Formula  Space group  Method  Remark  Mixing enthalpy with respect to Pmn21 InGaSb2 and Pmn21 InAlSb2 [meV per atom]
ordered In0.5Al0.25Ga0.25Sb  Pm, #6  DFT-HSE06  doubtful: it includes the strain energy of another functional's geometry  0.684